r2SCAN run on ScPt2Si3 (space group C2/m) finished: (ρλ)_max (worst transport axis) = 58.3 ×10⁻¹⁶ Ω m²
r2SCAN run on WAl3 (space group C2/m) finished: bulk modulus B_0 = 156 GPa
r2SCAN run on Ru2NbIn (space group P4/mmm), 99Ru Mössbauer spectrum finished: Ru Mössbauer isomer shift with respect to ruthenium metal = -0.33 mm/s, eQV_zz(Ru) = -0.34 mm/s, ruthenium electric field gradient (V_zz) = -4.43 ×10²¹ V/m², η of the EFG at Ru = 0.00
r2SCAN run on Mn3Pd3Au2 (space group Pmmm) finished: 3d-projected electron count per Mn site in the occupied bands = 5.4, occupied Mn 3d band center relative to the Fermi level = -3.77 eV, 4d-projected electron count per Pd site in the occupied bands = 9.4, occupied Pd 4d band center relative to the Fermi level = -3.20 eV, 5d-projected electron count per Au site in the occupied bands = 9.7, occupied Au 5d band center relative to the Fermi level = -5.32 eV
r2SCAN run on Sr4AuZn (space group P4/mmm) finished: zinc electric field gradient (V_zz) = 0.83 ×10²¹ V/m², η of the EFG at Zn = 0.00, size of the Zn NMR quadrupolar coupling C_Q = 2.46 MHz, highest nuclear quadrupole resonance frequency of zinc = 0.739 MHz
r2SCAN run on Mg2ZnSi (space group Amm2) finished: 3d-projected electron count per Zn site in the occupied bands = 10, occupied Zn 3d band center relative to the Fermi level = -7.60 eV, 3p-projected electron count per Si site in the occupied bands = 4.2, occupied Si 3p band center relative to the Fermi level = -2.70 eV
r2SCAN+U run on SrMoO3 (space group P21/m) finished: bulk modulus B_0 = 177 GPa
r2SCAN+rVV10 run on Fr4RbBr5 (space group Immm) finished: hole effective mass along the b axis = 2.1 mₑ, m_h* (∥ a) = 14 mₑ, hole effective mass along c = 25 mₑ